Simulation summary

Calculations on GaMe3 adsorbed on bare monoclinic HfO2(001) (molecularly adsorbed at 0.95 per nm²) with r2SCAN+rVV10 (remark: the surface is metastable, as it has a lower form) yield a shortest C(adsorbate)-Hf(surface) bond length of 2.50 Å, a shortest H(adsorbate)-Hf(surface) bond length of 2.36 Å, a shortest Ga(adsorbate)-O(surface) bond length of 1.96 Å, a largest change in d(Ga–C) from the free to the adsorbed molecule of 0.160 Å and a largest change in d(C–H) from the free to the adsorbed molecule of 0.014 Å.